1. ordered Zr2.5Ti0.5Sn [I4/mmm], applied [001]–[110] shear of +4.5%: DFT-r2SCAN density of states within about 0.2 eV of the Fermi energy 1.134 states/eV per atom, strain energy Es 10.95 meV per atom, σ_shear 3.562 GPa
2. ZnPdYLa [F-43m]: DFT (LDA) density of states within about 0.2 eV of the Fermi energy 0.715 states/eV per atom, average band velocity magnitude at EF 3.768 10⁵ m/s
3. Ru2Al3 [I4/mmm], -3% biaxial strain in the (110) plane: revTPSS density of states within about 0.2 eV of the Fermi energy 0.253 states/eV per atom, strain energy Es 33.80 meV per atom, mean biaxial stress (tension positive) -14.30 GPa
4. Co2WTa3 [Fmm2]: LDA (VWN) density of states within about 0.2 eV of the Fermi energy 0.884 states/eV per atom
5. GaLa4PS2 [P2/m], at the lattice parameters of Y4GaPS2: DFT-r2SCAN density of states within about 0.2 eV of the Fermi energy 0.341 states/eV per atom
6. Ni2TaTi3 [Fmm2]: DFT-PBEsol density of states within about 0.2 eV of the Fermi energy 1.119 states/eV per atom, Hill shear modulus 37.15 GPa, E_VRH 104.0 GPa, Drude ħω_p (rms average over x, y and z) 2.751 eV, ρ0λ averaged over transport directions 13.77 10⁻¹⁶ Ω m², Voigt-Reuss-Hill Poisson ratio ν_VRH 0.399
7. InCdVBr6 [P312]: HISS density of states within about 0.2 eV of the Fermi energy 0.059 states/eV per atom, spin polarisation in the vicinity of the Fermi level -76.31 %, largest on-site spin moment 2.703 Bohr magnetons
8. Al2RhNi [P3m1], at the lattice parameters of NiCuAl2: optB88-vdW density of states within about 0.2 eV of the Fermi energy 0.599 states/eV per atom, average band velocity magnitude at EF 4.050 10⁵ m/s
9. GaScY [P4/nmm], at the lattice parameters of YScSn: SCAN density of states within about 0.2 eV of the Fermi energy 1.176 states/eV per atom
10. GaOs [Pm-3m], at the lattice parameters of FeGa: DFT-HSE06 density of states within about 0.2 eV of the Fermi energy 0.628 states/eV per atom, average band velocity magnitude at EF 7.132 10⁵ m/s
11. Sn3Si6C [Imm2], at a pressure of 1 GPa: HSE03 density of states within about 0.2 eV of the Fermi energy 0.108 states/eV per atom
12. Os4YLa [F-43m]: WC density of states within about 0.2 eV of the Fermi energy 1.143 states/eV per atom
13. La3Al2 [Immm], on the lattice of La3In2: DFT-PBEsol density of states within about 0.2 eV of the Fermi energy 0.928 states/eV per atom, Drude ħω_p (rms average over x, y and z) 2.832 eV, ρ0λ averaged over transport directions 22.29 10⁻¹⁶ Ω m²
14. AuPdAgLa [Pmmm], at the lattice parameters of LaRhPdAu: vdW-DF3-opt1 density of states within about 0.2 eV of the Fermi energy 0.699 states/eV per atom, average band velocity magnitude at EF 4.117 10⁵ m/s
15. Al4HfSc [F-43m]: LAK density of states within about 0.2 eV of the Fermi energy 0.294 states/eV per atom
16. ditantalum boride [R3m], at the lattice parameters of Zr2B: DFT-PBEsol density of states within about 0.2 eV of the Fermi energy 0.863 states/eV per atom, Drude ħω_p (rms average over x, y and z) 3.218 eV, basal-plane Drude plasma energy ħω_p 3.671 eV, unscreened plasma frequency along c 2.028 eV, ρ0λ averaged over transport directions 13.73 10⁻¹⁶ Ω m², ρλ perpendicular to the c-axis 10.76 10⁻¹⁶ Ω m²
17. RhMoNb6 [Cmmm]: DFT-PBEsol density of states within about 0.2 eV of the Fermi energy 0.607 states/eV per atom, Hill shear modulus 79.31 GPa, E_VRH 211.4 GPa, Voigt-Reuss-Hill Poisson ratio ν_VRH 0.333, longitudinal acoustic velocity (polycrystalline average) 5.790 km/s, S-wave velocity of the polycrystalline material 2.897 km/s
18. Al3InNSb3 [R3m]: DFT-r2SCAN density of states within about 0.2 eV of the Fermi energy 0.298 states/eV per atom
19. MgCaGe3 [Pmn21]: DFT-r2SCAN density of states within about 0.2 eV of the Fermi energy 0.127 states/eV per atom
20. NiLa2C2 [I4/mmm]: r2SCAN+rVV10 density of states within about 0.2 eV of the Fermi energy 1.025 states/eV per atom
21. AlTi2N [P63/mmc]: DFT (LDA) density of states within about 0.2 eV of the Fermi energy 0.456 states/eV per atom
22. Mg2TiZn6 [P6/mmm]: HISS density of states within about 0.2 eV of the Fermi energy 0.411 states/eV per atom
23. GaAgPd2 [I4/mmm]: MS2 density of states within about 0.2 eV of the Fermi energy 0.248 states/eV per atom, average band velocity magnitude at EF 10.13 10⁵ m/s
24. CrC2 [P6422]: DFT-PBEsol (remark: doubtful) density of states within about 0.2 eV of the Fermi energy 0.506 states/eV per atom